Computed values

[r2SCAN+rVV10] bare Pd(111), surface Pd atom (bonded to 9 Pd, and to 2 C of the adsorbate; 0.4 Å above the adsorbate-free surface's top heavy atom) beside reacted Mo(CO)6 (split into C5MoO5 (on Pd) and CO (on Pd)), coverage 0.95 per nm² (remark: other products may be lower): minimum Pd–Pd bond length = 2.75 Å, largest bond length d(Pd–Pd) = 3.08 Å, min. Pd-C bond length (C in adsorbate) = 2.19 Å, d_max(Pd–C) to the adsorbate = 2.28 Å